Calculated properties

NiInGaO4 (space group Imma); r²SCAN+U; In quadrupolar coupling magnitude: 43.3 MHz; highest In NQR frequency: 6.61 MHz; Vzz at the Ga nucleus: -1.35 ×10²¹ V/m²; asymmetry parameter η of the Ga EFG tensor: 0.62; Ga quadrupolar coupling magnitude: 5.60 MHz; highest Ga NQR frequency: 2.98 MHz
BaSrCa₂Pd intermetallic (space group No. 123); r2SCAN meta-GGA; Sr quadrupolar coupling magnitude: 7.01 MHz; highest Sr NQR frequency: 1.17 MHz; Vzz at the Ca nucleus: -3.86 ×10²¹ V/m²; asymmetry parameter η of the Ca EFG tensor: 0.00; Ca quadrupolar coupling magnitude: 3.81 MHz; highest Ca NQR frequency: 0.816 MHz
IrPdBi6 (space group R-3); r²SCAN+rVV10; Bi quadrupolar coupling magnitude: 373 MHz; highest Bi NQR frequency: 60.5 MHz
Rb₂Tl₃GaBr₆ (rubidium thallium gallium bromide) (space group No. 12); r²SCAN+rVV10; Ga quadrupolar coupling magnitude: 5.45 MHz; highest Ga NQR frequency: 2.75 MHz
Sc₆GaBi₂ intermetallic (space group No. 189); r2SCAN meta-GGA; Bi quadrupolar coupling magnitude: 32.4 MHz; highest Bi NQR frequency: 5.40 MHz
La₂Co₂GaC (lanthanum cobalt gallium carbide) (space group No. 71); r2SCAN meta-GGA; Co quadrupolar coupling magnitude: 37.8 MHz; highest Co NQR frequency: 7.35 MHz; Vzz at the Ga nucleus: -11.3 ×10²¹ V/m²; asymmetry parameter η of the Ga EFG tensor: 0.45; Ga quadrupolar coupling magnitude: 46.7 MHz; highest Ga NQR frequency: 24.1 MHz
Pd₆Zn₂Bi intermetallic (space group No. 12); r2SCAN meta-GGA; Bi quadrupolar coupling magnitude: 259 MHz; highest Bi NQR frequency: 39.8 MHz
Hf₂ZrRh₃ intermetallic (space group No. 164); r2SCAN meta-GGA; Zr quadrupolar coupling magnitude: 13.1 MHz; highest Zr NQR frequency: 3.92 MHz